DFT results

r2SCAN run on Mg5CuAu6 (space group No. 71) finished: Cu 3d PDOS at EF (states/eV/Cu atom) = 0.092, Au 5d PDOS at EF (states/eV/Au atom) = 0.048
r2SCAN shifted to the HSE06 gap run on ScSnO2F (space group P4mm) finished: threshold energy for direct absorption of 1 per micrometer = 3.61 eV, theoretical absorption edge offset above Eg = 0.61 eV, threshold energy for direct absorption of 10 per micrometer = 4.33 eV, α_dir(589 nm) = 0.00 per μm, photovoltaic efficiency limit of a 0.5 μm film from direct optical transitions = 0.7 %
r2SCAN+rVV10 run on Ti3Te4 (space group No. 176) finished: magnetization = 0.030 T, spin polarization at EF = -30 %
r2SCAN run on Y3Cu (space group No. 62) finished: average Bader volume of Y = 25.2 Å^3, average Bader volume of Cu = 35.0 Å^3
r2SCAN+rVV10 run on NaPb2CeS4 (space group No. 10) finished: electron mass parallel to the b-axis = 1.9 m₀, effective mass of electrons at an angle of 2° to the crystallographic a axis = 7.8 m₀
r2SCAN run on Zr3Mn8Zn (space group No. 156) finished: cell volume per atom = 16 Å³ per atom
r2SCAN run on FePd6Al (space group Cmmm) finished: principal component of the electric field gradient at the iron site = 3.57 ×10²¹ V/m², EFG asymmetry parameter η at the Fe site = 0.42, principal component of the electric field gradient at the aluminum site = 1.92 ×10²¹ V/m², EFG asymmetry parameter η at the Al site = 0.17, absolute value of eQV_zz/h at the aluminum nucleus = 6.82 MHz, highest ν_NQR(Al) = 2.03 MHz
r2SCAN run on ScIrSi2 (space group No. 62) finished: G = 102 GPa, Young's modulus of elasticity = 253 GPa, transverse contraction ratio = 0.24, theoretical density = 8.00 g/cc, bulk modulus −V(∂P/∂V) = 160 GPa, elastic anisotropy (universal index) = 0.23
r2SCAN run on Fe3Rh4In (space group No. 123) finished: interband ε2 at 3 eV = 20, interband ε2 at 5 eV = 5.6
r2SCAN run on Ca2MgV2O8·2H2O (space group No. 2) finished: electron effective mass along an axis tilted 16 degrees from [110] = 2.9 m₀, effective mass of electrons at an angle of 18° to the crystallographic a axis = 5.7 m₀, me* at 4° from the ab-plane normal = 26 m₀
r2SCAN run on Pb2NdAl3O8 (space group No. 224) finished: G = 49.5 GPa, Young's modulus of elasticity = 129 GPa, transverse contraction ratio = 0.30, theoretical density = 5.86 g/cc, bulk modulus −V(∂P/∂V) = 107 GPa, elastic anisotropy (universal index) = 0.65
r2SCAN run on BaAgAu4Sn2 (space group No. 166) finished: reflectance at 450 nm = 58 %, reflectance at 550 nm = 62 %, reflectance at 633 nm = 68 %, reflectance at 650 nm = 69 %